Simulation summary

Formula; Space group; System; Functional; V/N [Å3/atom]
ZrNbMo2SiGe; P2_1, no. 4; 2 + 2 superlattice; DFT-HSE06; 16.3